Calculated properties

We ran DFT (r2SCAN) on a neutral Nb-on-V antisite in Nb2V2CN3 (Imm2) (32-atom cell, from the pure elements) and found that its E_form is 0.06 eV.
When neutral Te on the Sb site in a sheet of ScGeSbTe4 (28-atom supercell, referenced to the pure elements) is calculated with DFT-PBEsol (remark: doubtful), the E_form is -0.42 eV.
We ran PET-MAD-S 1.6 (machine-learned potential) on a neutral Zr-on-Hf antisite in HfZrN2 (P-6m2) (36-atom cell, from the pure elements) and found that its E_form is -0.12 eV.
When a neutral vacancy on the Ni sublattice in AlCu2Ni (F-43m, No. 216) (32-atom supercell, referenced to the pure elements) is calculated with DFT-PBEsol, the E_form is 0.93 eV.
We ran PET-OMat-S (machine-learned potential) on a neutral Cd vacancy in cubic RbCdF3 (Pm-3m) (40-atom cell, from the pure elements) and found that its E_form is 6.66 eV.
We ran rVV10 on a neutral H interstitial in germanium disulfide (GeS2) (Ibam, No. 72) (-2.4% biaxial (001) strain, 36-atom supercell, Ge-rich conditions) and found that its E_form is 1.07 eV.
When a neutral vacancy on the Si sublattice in titanium orthosilicate (TiSiO4) (F-43m, No. 216) (24-atom supercell, referenced to the pure elements) is calculated with MACE-MPA-0 (machine-learned potential), the E_form is 15.85 eV.
When a neutral O vacancy (site 3 of 4) in Re2MoO9 (Cmmm) (24-atom cell, from the pure elements) is calculated with DFT-PBE (remark: doubtful), the E_form is 3.33 eV.